First-principles data

* In2 Mg1 Se2 Te2 (space group C2), (001) plane strained biaxially by -1.2%: PBEsol effective mass of electrons 0.13 m_e
* Al2 As2 In3 Sb3 (space group Cm), at a pressure of 1.5 GPa: r2SCAN computed Eg^dir 0.642 eV
* Bi1 In4 (space group P-3m1), +1.2% [0001]/[11-20] shear strain: r2SCAN average nearest-neighbor distance ⟨dNN⟩ 3.297 Å, min. Bi–1NN distance 3.397 Å, d_max from Bi to its first coordination shell 3.477 Å
* Fe1 Ga2 Hf6 (space group P-62m), at a pressure of 8 GPa: r2SCAN electronic density of states near the Fermi level (within about 0.2 eV) 0.938 states/eV per atom
* H3 Se2 (space group P1), at a pressure of 1 GPa: HSE06+D3 mean atomic volume 16.6 Å^3/atom
* O1 Sc2 Ti1 (space group P63/mmc), fixed Sc2ZrO cell: LDA electronic density of states near the Fermi level (within about 0.2 eV) 0.946 states/eV per atom
* Mn1 O6 Ru1 Sr2 (space group P4/mcc): HSE06 computed electronic band gap 0.00 eV
* beta-berlinite (aluminium phosphate): LDA formation energy -2.84 eV per atom [observed: AlPO4 (hexagonal, P3121): formation enthalpy -1734 kJ/mol (298.15 K)]
* Mn1 Pb2 (space group I4/mcm), fixed MnSn2 cell: PBEsol average nearest-neighbor distance ⟨dNN⟩ 2.732 Å, mean Pb-site bond distance (CN = 15) 3.177 Å
* As1 Hf1 Ti1 (space group P-62m), fixed HfTiP cell: r2SCAN electronic density of states near the Fermi level (within about 0.2 eV) 0.832 states/eV per atom
* Al2 Cu1 Ru3 (space group P3m1): PBEsol formation energy -0.11 eV per atom
* K2 Li2 Se1 Te1 (space group P4mm): vdW-DF3-opt1 mean atomic volume 26.1 Å^3/atom
* Al1 O3 Ti1 (space group Pnma), -3% uniaxial strain parallel to [010]: PBEsol mean atomic volume 8.8 Å^3/atom
* Al4 Ni7 Pt1 (space group Pm): PBEsol electronic density of states near the Fermi level (within about 0.4 eV) 0.594 states/eV per atom
* Co12 Mo2 Ta1 W1 (space group P-6m2): EAM (force field) mean atomic volume 12.2 Å^3/atom
* Ga4AlBAs6 (space group P3m1): PBEsol mean atomic volume 21.2 Å^3/atom